DFT results

ordered Hf0.5Ti0.5Mo2 (No. 216) / r2SCAN / bare plasma frequency ωpl 5.06 eV / Fermi velocity vF (rms) 5.88 ×10⁵ m/s / ρ0 × λ 12.1 ×10⁻¹⁶ Ω m²
Fe3MnTa2 (No. 166) / r2SCAN / bare plasma frequency ωpl 3.53 eV / Fermi velocity vF (rms) 2.97 ×10⁵ m/s / ρ0 × λ 12.5 ×10⁻¹⁶ Ω m² / lowest plasma frequency ωp 3.49 eV / maximum plasma frequency 3.55 eV / resistivity scaling figure of merit ρλ for the best axis 12.4 ×10⁻¹⁶ Ω m²
CuGaPdSr (No. 160) / r2SCAN / bare plasma frequency ωpl 6.06 eV / Fermi velocity vF (rms) 8.11 ×10⁵ m/s / ρ0 × λ 11.9 ×10⁻¹⁶ Ω m² / lowest plasma frequency ωp 2.94 eV / maximum plasma frequency 7.13 eV / resistivity scaling figure of merit ρλ for the best axis 8.84 ×10⁻¹⁶ Ω m²
Sr2PtZn7 (P-4m2) / r2SCAN / bare plasma frequency ωpl 5.29 eV / Fermi velocity vF (rms) 6.79 ×10⁵ m/s / ρ0 × λ 12.6 ×10⁻¹⁶ Ω m² / lowest plasma frequency ωp 4.00 eV / maximum plasma frequency 5.83 eV / resistivity scaling figure of merit ρλ for the best axis 10.4 ×10⁻¹⁶ Ω m²